First-principles data

We ran r2SCAN+DMFT at 600 K with a fixed double counting on orthorhombic Hf₂TiC₃ in Immm (double counting: fixed, bands: r2scan, kelvin: 600) and found that its smaller of the magnetic-ion shares of the valence and conduction band edge states in DMFT, taken as 0 when no gap exists or a wide band sets it is 0.00 %.
When tetragonal LuIn in P4/mmm is calculated with r2SCAN, the maximum local moment m_max is 0.19 Bohr magnetons, the volume magnetization μ0M is 0.00 T, the absolute spin polarisation at the Fermi level is 0.00 % and the energy gain of the FM state over the most stable alternative spin configuration is -7 meV per magnetic atom.
We ran r2SCAN on hexagonal FeRh₃ in P-6m2 and found that its rigidity modulus is 98 GPa and its Young's modulus of elasticity is 258 GPa.
We ran r2SCAN on orthorhombic NaHgAsO₄ in Cmcm and found that its total magnetic moment per atom is 0.00 μB/atom.
When monoclinic BaPtI₆ in C2/c is calculated with r2SCAN, the total magnetic moment per atom is 0.00 μB/atom.
We ran r2SCAN on the (001) surface of Os2Sn3 in P-4c2 and found that its work function is 4.53 eV.
We ran derived from r2SCAN and from AFQMC on cohesion (with the RPA's size correction) on triclinic SrWN₃ in P1 and found that its volumetric cohesive energy from auxiliary-field quantum Monte Carlo is 0.3978 eV/Å³.
We ran r2SCAN on Bi6MoO12 in R-3 and found that its ΔEf is -1.48 eV/atom.
We ran HSE06 on MnIrO4 in I41md and found that its calculated Eg is 1.26 eV.
When the (001) surface of BaS3 in P-421m is calculated with r2SCAN, the surface energy per unit area is 0.40 J/m2.
When half-Heusler ScNiBi in F-43m is calculated with r2SCAN+rVV10, the total magnetic moment per atom is 0.00 μB/atom.
When orthorhombic BaCdS₂ in Pmc2₁ is calculated with r2SCAN+rVV10, the total magnetic moment per atom is 0.00 μB/atom.